First-principles data

LDA (VWN) gives LuAu₂In₂ (I4/mmm) (on the lattice of LaAu2In2) a D(E) averaged from about 0.2 eV below to about 0.2 eV above EF of 0.477 states/eV per atom.
r2SCAN+rVV10 predicts that Ag₂CuIn (P4/mmm) has a D(E) averaged from about 0.2 eV below to about 0.2 eV above EF of 0.274 states/eV per atom and a mean carrier speed at the Fermi energy of 12.23 10⁵ m/s.
DFT (r2SCAN) gives Pd3CuZn2 (P4/mmm) a D(E) averaged from about 0.2 eV below to about 0.2 eV above EF of 0.268 states/eV per atom, a direction-averaged Drude plasma frequency of 6.117 eV, a free-carrier plasma energy in the ab plane of 6.314 eV, a c-axis Drude plasma frequency of 5.702 eV, a mean ρ0 × λ over crystal directions of 11.61 10⁻¹⁶ Ω m² and an in-plane ρ0 × λ (⊥ c) of 10.27 10⁻¹⁶ Ω m².
r2SCAN+SOC gives MgLaZnIn2 (I-4m2) a D(E) averaged from about 0.2 eV below to about 0.2 eV above EF of 0.273 states/eV per atom.
hybrid DFT (HSE06) predicts that TiNi₂ (Fd3̄m) (-0.8% uniaxial strain along [001]) has a D(E) averaged from about 0.2 eV below to about 0.2 eV above EF of 0.539 states/eV per atom, an elastic strain energy of 0.564 meV/atom and a uniaxial stress (tension positive) of -1.870 GPa.
DFT-LDA gives RhSn₂ (Fm3̄m) a D(E) averaged from about 0.2 eV below to about 0.2 eV above EF of 0.374 states/eV per atom, a mean carrier speed at the Fermi energy of 8.593 10⁵ m/s, a shear modulus (VRH average) of 35.86 GPa, a VRH-averaged elastic modulus E of 98.13 GPa, a C11 of 177.1 GPa and a C12 of 97.44 GPa.
hybrid DFT (HSE06) gives TiNb2Co (Imm2) (on the lattice of TiMo2Co) (remark: doubtful: the cells may be in different spin or electronic states, so their differences needn't come from the stated change) a D(E) averaged from about 0.2 eV below to about 0.2 eV above EF of 0.713 states/eV per atom.
DFT (PBEsol) gives Y3Zn2In (P4/mmm) a D(E) averaged from about 0.2 eV below to about 0.2 eV above EF of 0.878 states/eV per atom, a shear modulus (VRH average) of 35.34 GPa, a VRH-averaged elastic modulus E of 89.97 GPa, a C11 of 94.08 GPa, a C12 of 46.51 GPa and a C13 of 55.84 GPa.
mBEEF gives Mg₂IrCu₃ (R3̄m) a D(E) averaged from about 0.2 eV below to about 0.2 eV above EF of 0.419 states/eV per atom.
hybrid DFT (HSE06) gives TiPdS2 (P-6m2) a D(E) averaged from about 0.2 eV below to about 0.2 eV above EF of 0.698 states/eV per atom and a mean carrier speed at the Fermi energy of 2.731 10⁵ m/s.
OFR2 gives MgTi₂Sn (P4/mmm) a D(E) averaged from about 0.2 eV below to about 0.2 eV above EF of 0.944 states/eV per atom and a mean carrier speed at the Fermi energy of 3.130 10⁵ m/s.
vdW-DF-C09 predicts that TiVS₄ (P2/m) (on the lattice of HfVS4) has a D(E) averaged from about 0.2 eV below to about 0.2 eV above EF of 0.559 states/eV per atom, a degree of spin polarisation around EF of 77.40 % and a largest single-site spin moment (m_max) of 1.053 Bohr magnetons.
DFT (r2SCAN) gives Cu₃SbS₄ (P4̄3m) (-2.4% uniaxial strain along [111]) a D(E) averaged from about 0.2 eV below to about 0.2 eV above EF of 0.227 states/eV per atom, an elastic strain energy of 3.281 meV/atom and a uniaxial stress (tension positive) of -2.219 GPa.
DFT-LDA predicts that TaIr₂In (I4/mmm) has a D(E) averaged from about 0.2 eV below to about 0.2 eV above EF of 0.341 states/eV per atom and a mean carrier speed at the Fermi energy of 3.556 10⁵ m/s.
r2SCAN+rVV10 gives Ge₂TeSe₄S₂ (C2) (-3% uniaxial strain along [010], other dimensions held) a D(E) averaged from about 0.2 eV below to about 0.2 eV above EF of 0.108 states/eV per atom, an elastic strain energy of 7.958 meV/atom and a uniaxial stress (tension positive) of -3.612 GPa.
r2SCAN+SOC predicts that TiAl₄ (R3̄m) has a D(E) averaged from about 0.2 eV below to about 0.2 eV above EF of 0.494 states/eV per atom.
DFT (r2SCAN) predicts that LaCuNiP₂ (I4̄m2) has a D(E) averaged from about 0.2 eV below to about 0.2 eV above EF of 0.458 states/eV per atom, a direction-averaged Drude plasma frequency of 4.219 eV, a free-carrier plasma energy in the ab plane of 4.324 eV, a c-axis Drude plasma frequency of 4.000 eV, a mean ρ0 × λ over crystal directions of 13.77 10⁻¹⁶ Ω m² and an in-plane ρ0 × λ (⊥ c) of 13.30 10⁻¹⁶ Ω m².
DFT-LDA gives ordered Hf₀.₇₅Zr₀.₂₅ (Pmm2) (on the lattice of Sc3Zr) a D(E) averaged from about 0.2 eV below to about 0.2 eV above EF of 0.954 states/eV per atom and a mean carrier speed at the Fermi energy of 3.133 10⁵ m/s.
MS-B86bl gives ZrNbN2 (Pmma) (on the lattice of TaNbN2) a D(E) averaged from about 0.2 eV below to about 0.2 eV above EF of 0.361 states/eV per atom.
DFT (r2SCAN) predicts that rock-salt ZrN (Fm-3m) has a D(E) averaged from about 0.2 eV below to about 0.2 eV above EF of 0.323 states/eV per atom and a mean carrier speed at the Fermi energy of 10.47 10⁵ m/s.
hybrid DFT (HSE06) predicts that Y₂NBi (P4/nmm) has a D(E) averaged from about 0.2 eV below to about 0.2 eV above EF of 0.048 states/eV per atom, a shear modulus (VRH average) of 26.51 GPa, a VRH-averaged elastic modulus E of 71.33 GPa, a C11 of 121.6 GPa, a C12 of 115.5 GPa and a C13 of 24.16 GPa.
optB88-vdW predicts that YRhPtPd (Pmmm) (on the lattice of ScRhPtPd) has a D(E) averaged from about 0.2 eV below to about 0.2 eV above EF of 0.989 states/eV per atom and a mean carrier speed at the Fermi energy of 3.578 10⁵ m/s.
PBEsol+SOC predicts that LiAgZnIn (F4̄3m) has a D(E) averaged from about 0.2 eV below to about 0.2 eV above EF of 0.258 states/eV per atom and a mean carrier speed at the Fermi energy of 12.19 10⁵ m/s.
SG4 gives Ti2V2CN (Imm2) a D(E) averaged from about 0.2 eV below to about 0.2 eV above EF of 0.508 states/eV per atom.
AM05 predicts that CoNi₃Cu₂ (P2/m) has a D(E) averaged from about 0.2 eV below to about 0.2 eV above EF of 1.139 states/eV per atom, a degree of spin polarisation around EF of -65.66 % and a largest single-site spin moment (m_max) of 1.666 Bohr magnetons.
vdW-DF-cx gives NiAs-type NbS a D(E) averaged from about 0.2 eV below to about 0.2 eV above EF of 0.680 states/eV per atom and a mean carrier speed at the Fermi energy of 5.297 10⁵ m/s.
HSE12s predicts that Mg₂Y₂ZnAu₃ (I4mm) has a D(E) averaged from about 0.2 eV below to about 0.2 eV above EF of 0.404 states/eV per atom.
DFT-LDA gives Y₃Si₂ (P4/mbm) (on the lattice of Sc3Si2) a D(E) averaged from about 0.2 eV below to about 0.2 eV above EF of 0.837 states/eV per atom.
DFT (PBEsol) gives Ta₂W₄Ru (R3̄m) a D(E) averaged from about 0.2 eV below to about 0.2 eV above EF of 0.614 states/eV per atom, a shear modulus (VRH average) of 129.1 GPa, a VRH-averaged elastic modulus E of 337.3 GPa, a C11 of 464.7 GPa, a C12 of 212.1 GPa and a C13 of 202.8 GPa.
SCAN predicts that YPt₂In (Fm3̄m) has a D(E) averaged from about 0.2 eV below to about 0.2 eV above EF of 0.416 states/eV per atom and a mean carrier speed at the Fermi energy of 9.181 10⁵ m/s.
DFT (PBEsol) predicts that TiWCrC₃ (P3m1) has a D(E) averaged from about 0.2 eV below to about 0.2 eV above EF of 0.553 states/eV per atom, a degree of spin polarisation around EF of 30.09 %, a shear modulus (VRH average) of 176.4 GPa, a VRH-averaged elastic modulus E of 442.3 GPa, a C11 of 527.9 GPa and a C12 of 172.7 GPa.
hybrid DFT (HSE06) predicts that CeAg₂Ga (Fm3̄m) has a D(E) averaged from about 0.2 eV below to about 0.2 eV above EF of 0.287 states/eV per atom, a degree of spin polarisation around EF of -5.14 % and a largest single-site spin moment (m_max) of 0.994 Bohr magnetons.